r²SCAN+rVV10 predicts that one H2 molecule in amorphous HfO2 (at one cell's lowest site, centred 2.14 Å from the nearest atom of the undisturbed glass, closest contact H to O 2.08 Å, at rest) (remark: a learned potential made the glass; bonds of the glass change; for the intact gas, which may also react with the glass) has a harmonic vibrational frequency of the guest's highest mode with the glass atoms frozen of 4260 1/cm, a 2nd highest harmonic frequency of the guest (host atoms fixed) of 720 1/cm, a 3rd highest harmonic eigenfrequency of the guest with the glass immobilised of 620 1/cm, a 4th highest harmonic vibrational wavenumber of the guest in the rigid glass of 550 1/cm, a 5th highest harmonic vibrational wavenumber of the guest in the rigid glass of 490 1/cm and a 6th highest harmonic vibrational wavenumber of the guest in the rigid glass of 390 1/cm.

r²SCAN+rVV10 gives one Ne atom in phosphosilicate glass (P/Si molar ratio 0.125, simulated as Si₃₂P₄O₇₄) (guest stationary in the most stable position of one cell, its centre 2.93 Å from the nearest atom of the empty glass, nearest guest–host pair Ne–O at 2.94 Å) (remark: the glass is a bond-switching model) a harmonic vibrational frequency of the guest's highest mode with the glass atoms frozen of 90 1/cm, a 2nd highest harmonic frequency of the guest (host atoms fixed) of 60 1/cm and a 3rd highest harmonic eigenfrequency of the guest with the glass immobilised of 30 1/cm.